Simulation summary

DFT-r2SCAN predicts that Zn₃Al₂S₅Se (No. 146) (+2% (0001) biaxial strain) has a median of the energy distribution of optical transitions of 6.834 eV, an E(ε) − E(0) of 4.973 meV per atom and a mean in-plane normal stress in the tension-positive convention of 1.916 GPa. DFT-PBEsol predicts that stannite Cu2ZnSiS4 (I-42m) (+1.6% biaxial strain in the (110) plane) has a median of the energy distribution of optical transitions of 5.249 eV, an E(ε) − E(0) of 4.213 meV per atom and a mean in-plane normal stress in the tension-positive convention of 2.474 GPa. SCAN+rVV10 gives cubic PbZrO3 (Pm-3m) a median of the energy distribution of optical transitions of 6.181 eV. DFT-HSE06 predicts that MgGa₂Te₄ (No. 42) has a median of the energy distribution of optical transitions of 4.982 eV. DFT-PBEsol gives MoO₃ (No. 113) a median of the energy distribution of optical transitions of 4.504 eV. r²SCAN+D3(BJ) predicts that C₅N₄ (No. 161) (+3% (11-20) biaxial strain) has a median of the energy distribution of optical transitions of 8.575 eV. DFT-r2SCAN predicts that AuInS₂ (No. 33) has a median of the energy distribution of optical transitions of 5.244 eV. DFT-r2SCAN predicts that Sr₈SnPbO₁₂ (No. 148) (-2% [11-20] uniaxial strain) has a median of the energy distribution of optical transitions of 8.753 eV, an E(ε) − E(0) of 2.310 meV per atom and an axial stress under uniaxial loading (tensile positive) of -2.192 GPa. DFT-r2SCAN gives Sr₃SnF₂ (No. 63) (1 GPa) a median of the energy distribution of optical transitions of 2.534 eV. DFT-r2SCAN predicts that Cu2HgGeS4 (Pmn21) (at 12 GPa) has a median of the energy distribution of optical transitions of 5.057 eV. DFT-PBEsol gives high-pressure clinoenstatite (MgSiO3) (C2/c) (-1% biaxial strain in the (100) plane) a median of the energy distribution of optical transitions of 12.31 eV, an E(ε) − E(0) of 1.855 meV per atom and a mean in-plane normal stress in the tension-positive convention of -2.637 GPa. SCAN+rVV10 predicts that CaZrNb2O8 (I-4m2) has a median of the energy distribution of optical transitions of 8.187 eV. DFT-HSE06 predicts that Cu₂CdSiTe₄ (No. 40) has a median of the energy distribution of optical transitions of 4.675 eV and a configurational energy (I-42m ordering taken as zero) of 26.25 meV per atom. DFT-r2SCAN predicts that Pb₃GeS₂Se₂ (No. 65) has a median of the energy distribution of optical transitions of 2.743 eV. DFT (LDA) predicts that ScPbIO₆ (No. 149) has a median of the energy distribution of optical transitions of 6.980 eV. AK13 gives RbMgBiCl₆ (No. 149) (4.5 GPa) a median of the energy distribution of optical transitions of 11.30 eV. DFT-PBEsol predicts that Li9NS3 (Pm-3m) has a median of the energy distribution of optical transitions of 6.453 eV. DFT-r2SCAN gives Ag₂AsOF₅ (No. 44) (+2% (001) biaxial strain) a median of the energy distribution of optical transitions of 10.56 eV, an E(ε) − E(0) of 2.450 meV per atom and a mean in-plane normal stress in the tension-positive convention of 1.470 GPa. mBJ predicts that GeCO₄ (No. 82) has a median of the energy distribution of optical transitions of 14.74 eV. DFT-PBEsol gives SrSnO₃ (No. 127) a median of the energy distribution of optical transitions of 8.255 eV. TASK gives K2Au2ZrTe4 (C222) a median of the energy distribution of optical transitions of 4.206 eV. MS1 predicts that scheelite-type LuVO4 (I41/a) (+3% uniaxial strain along [110]) has a median of the energy distribution of optical transitions of 6.752 eV. DFT-r2SCAN predicts that CdPbHg₆Se₈ (No. 6) has a median of the energy distribution of optical transitions of 3.495 eV. DFT-r2SCAN gives LaScOS₂ (No. 129) (in the LaScOSe₂ lattice) a median of the energy distribution of optical transitions of 5.451 eV.